Calculated properties

| Compound | Symmetry | Case | Method | Remark | Substitution energy [eV] |
|---|---|---|---|---|---|
| orthorhombic BiNiTe | Pmn21, No. 31 | Cu substituting for Ni, 1 in 8 | r²SCAN+rVV10 | - | 0.46 |
| TiMoS2Te2 | P-6m2 | In substituting for Mo, 1 in 4 | rev-vdW-DF2 | - | 3.27 |
| hexagonal WNb2TaS8 | P-6m2, No. 187 | Se substituting for S (site 3 of 4), 1 in 32 | r²SCAN+rVV10+SOC | doubtful: the cells may differ in a second way, such as a distortion that only some of them made, so their differences needn't come from the stated change | 0.45 |
| CsCl-type CoSc | - | W substituting for Sc, 1 in 16 | PBEsol | doubtful | 0.84 |
| HfW2RuO8 | Cmm2 | Cl substituting for O (site 1 of 4), 1 in 16 | AM05 | doubtful: it includes the strain energy of another functional's geometry | 2.97 |
| triclinic Zr5N2 | P-1, No. 2 | Ti substituting for Zr (site 2 of 3), 1 in 20 | r2SCAN | - | 0.15 |
| monoclinic Zn2Hg2S3Se | Cm, No. 8 | Bi substituting for Se, 1 in 4 | optPBE-vdW | doubtful: it includes the strain energy of another functional's geometry | 2.20 |
| CsCl-type CoTi | - | Sc substituting for Ti, 1 in 16 | r2SCAN | - | 0.22 |
| CuCNS | P63mc | Si substituting for N, 1 in 8 | r2SCAN | - | 3.44 |
| monoclinic IrRb2O2F4 | C2/m, No. 12 | N substituting for O, 1 in 8 | HSE06 | doubtful: it includes the strain energy of another functional's geometry | 2.96 |
| rock salt calcium oxide | Fm-3m, No. 225 | H substituting for O, 1 in 27 | r²SCAN+D3(BJ)-ATM | - | 6.70 |
| Ba2Au4Ga3Sb | P-4m2 | Sn substituting for Sb, 1 in 4 | HSE06 | - | 0.00 |
| orthorhombic W3TaS8 | Imm2, No. 44 | Cl substituting for S (site 4 of 4), 1 in 16 | PET-OMat-S (machine-learned potential) | doubtful: it includes the strain energy of another functional's geometry | -0.11 |
| tetragonal Al8Au4CaSi | P4mm, No. 99 | Pt substituting for Au (site 4 of 4), 1 in 8 | PBEsol | - | -0.99 |
| chalcopyrite silver aluminum selenide | - | Ge substituting for Se, 1 in 16 | PBEsol | - | 2.67 |
| cubic indium nitride | - | W substituting for In, 1 in 27 | HSE06 | doubtful: it includes the strain energy of another functional's geometry | 0.99 |
| trigonal TiHf2SSe5 | P3m1, No. 156 | Br substituting for S, 1 in 4 | PET-OMat-S+D3(BJ) (machine-learned potential) | - | 0.24 |
| B1 potassium hydride | - | Na substituting for K, 1 in 16 | PET-OMAD-S (machine-learned potential) | - | 0.23 |
| Ga4AlP3As2 | R3m | Cd substituting for Ga (site 1 of 4), 1 in 16 | SCAN+rVV10 | doubtful: it includes the strain energy of another functional's geometry | 1.37 |
| orthorhombic Rh4ScLa2Ge3 | C222, No. 21 | Sb substituting for Ge (8-fold site), 1 in 9 | r2SCAN | - | -0.39 |
| IrGe4 | P3121 | Zn substituting for Ge (site 2 of 3), 1 in 24 | PET-OMAD-S (machine-learned potential) | - | 0.59 |
| hexagonal BiSnSc4N2 | P-6m2, No. 187 | C substituting for N, 1 in 8 | SevenNet-l3i5 (machine-learned potential) | - | 2.38 |
| Ba2Y2Ge2O | I4/mmm | P substituting for O, 1 in 5 | HSE06 | - | 4.42 |
| ZrNi2Si2 | I4/mmm | Sb substituting for Si, 1 in 10 | PET-OMAD-S (machine-learned potential) | - | 1.72 |